Within HSE06 on r2SCAN geometries, the nearest metal to an H on metal at an O vacancy holding one H (charge -1; with two electrons trapped on metals) in amorphous In-Ga-O with In:Ga = 1:1 (remark: such values missed their lab check; a learned potential made the glass; some sites may ionize in a larger cell; some sites aren't minima in HSE06; some sites include a lasting rearrangement of the glass; most sites are probably less stable than at charge +1) is found to have an average absolute value of e²qQ/h (C_Q) for ⁷¹Ga at 18 such sites occupied by gallium of 20.5 MHz, a ⁷¹Ga QCC magnitude (C_Q), min. of 18 sites where the metal is Ga of 8.9 MHz, a highest gallium-71 quadrupolar coupling magnitude C_Q across 18 sites where the atom is gallium of 34.5 MHz, a 1σ width of the distribution of ⁷¹Ga quadrupolar coupling magnitudes C_Q over 18 sites where that atom is gallium of 8.0 MHz, a mean magnitude of the ⁷¹Ga quadrupole coupling constant C_Q over the 14 sites bonded to 3 O and 1 H of 21.4 MHz and a mean magnitude of the ⁷¹Ga quadrupole coupling constant C_Q over the 4 sites bonded to 4 O and 1 H of 17.4 MHz.
Within HSE06 on r2SCAN geometries, the nearest metal to an H on metal at interstitial H (charge -1) in amorphous In-Ga oxide (In:Ga = 1:5) (remark: such values missed their lab check; a learned potential made the glass; some sites include a lasting rearrangement of the glass; most sites probably have a lower form) is found to have an average absolute value of e²qQ/h (C_Q) for ⁷¹Ga at 29 such sites occupied by gallium of 23.4 MHz, a ⁷¹Ga QCC magnitude (C_Q), min. of 29 sites where the metal is Ga of 6.7 MHz, a highest gallium-71 quadrupolar coupling magnitude C_Q across 29 sites where the atom is gallium of 36.8 MHz, a 1σ width of the distribution of ⁷¹Ga quadrupolar coupling magnitudes C_Q over 29 sites where that atom is gallium of 9.9 MHz, a mean magnitude of the ⁷¹Ga quadrupole coupling constant C_Q over the 14 sites bonded to 3 O and 1 H of 26.1 MHz and a mean magnitude of the ⁷¹Ga quadrupole coupling constant C_Q over the 11 sites bonded to 4 O and 1 H of 22.4 MHz.